Sn$_{3}$S$_{4}$Se$_{2}$ [R3, rhombohedral], nanosheet, 2-layer slab; HISS; conduction-band effective mass: 0.34 mₑ
Cs$_{2}$CdPb [Cmcm, orthorhombic]; EV93; conduction-band effective mass: 0.54 mₑ
BiSeBr [P3m1, trigonal], nanosheet, number of layers: 1; sX-LDA; conduction-band effective mass: 0.22 mₑ
BSe [R3m, rhombohedral], nanosheet, number of layers: 1; HSE06+D3 (remark: doubtful); conduction-band effective mass: 0.28 mₑ
BeCd$_{2}$SeTe$_{2}$ [I$\bar{4}$m2, tetragonal]; PBEsol; conduction-band effective mass: 0.11 mₑ
HgNO3I [Pnma], sheet, 1 layer; rVV10; conduction-band effective mass: 2.01 mₑ
SrCaBi$_{2}$O$_{6}$ [R3, rhombohedral]; r2SCAN (remark: doubtful: this method may have relaxed the cell to another structure than the given one); conduction-band effective mass: 0.45 mₑ
Zr2Ni2InSb [I-42d]; r²SCAN+rVV10 (remark: doubtful); conduction-band effective mass: 0.54 mₑ
Ba$_{8}$Sb$_{3}$AsH$_{4}$ [I4mm, tetragonal]; HSE06; conduction-band effective mass: 0.26 mₑ
Zn$_{4}$SSe$_{2}$Te [R3m, rhombohedral]; rev-vdW-DF2 (remark: doubtful: the gap is so narrow that the bands may be inverted); conduction-band effective mass: 0.07 mₑ
Ga2Ge2O7 [C2/m]; HSE06; conduction-band effective mass: 0.29 mₑ
fluorite CaF$_{2}$; PBEsol; conduction-band effective mass: 0.55 mₑ
Sn3PtS8 [P-3m1]; rVV10 (remark: doubtful); conduction-band effective mass: 0.91 mₑ
AsSeCl [P3m1, trigonal]; PBEsol+D3; conduction-band effective mass: 0.25 mₑ
PbCdSn$_{2}$S$_{4}$ [Pm, monoclinic]; HSE06; conduction-band effective mass: 0.21 mₑ
CdInAsS [R3m, rhombohedral]; EV93; conduction-band effective mass: 0.08 mₑ
Ca$_{6}$SeTe$_{5}$ [C2/m, monoclinic]; GLLB-SC (remark: doubtful); conduction-band effective mass: 0.37 mₑ
ZrTiPt2Si2 [R3m]; r²SCAN+SOC; conduction-band effective mass: 0.48 mₑ
Al$_{3}$InS$_{4}$ [Pm, monoclinic]; PBEsol; conduction-band effective mass: 0.46 mₑ
LuBiO4 [C2/c]; PBEsol+D3(BJ); conduction-band effective mass: 0.25 mₑ
α-cristobalite GeO$_{2}$ [P4$_{1}$2$_{1}$2, tetragonal]; r2SCAN; conduction-band effective mass: 0.44 mₑ
Al$_{2}$Te$_{2}$BrI [P1, triclinic]; EV93; conduction-band effective mass: 0.42 mₑ
Y$_{3}$AlN$_{4}$ [Pm$\bar{3}$m, cubic]; HSE06; conduction-band effective mass: 0.11 mₑ
Nb$_{3}$TeCl$_{7}$ [P$\bar{3}$m1, trigonal]; HSE06+D3(BJ); conduction-band effective mass: 4.24 mₑ
GaMoO$_{4}$F [P4/nmm, tetragonal]; PBEsol; conduction-band effective mass: 1.41 mₑ
MnPdO$_{4}$ [C2/m, monoclinic], nanosheet, 2-layer slab; rVV10 (remark: not the ground state); conduction-band effective mass: 1.36 mₑ
Mg$_{2}$C [Fm$\bar{3}$m, cubic]; r²SCAN+D3(BJ); conduction-band effective mass: 0.27 mₑ
BiSnO$_{2}$Br [Fmm2, orthorhombic]; PBEsol; conduction-band effective mass: 0.27 mₑ
Rb2CdSbH [P21/m]; PBEsol; conduction-band effective mass: 0.31 mₑ
Y$_{3}$In$_{3}$Se$_{2}$S$_{4}$ [P1, triclinic]; PBEsol (remark: doubtful); conduction-band effective mass: 0.39 mₑ
LiTlCl$_{4}$ [C2/m, monoclinic]; LDA; conduction-band effective mass: 0.51 mₑ
Pb$_{2}$TeO$_{5}$ [C2/m, monoclinic]; r2SCAN; conduction-band effective mass: 0.60 mₑ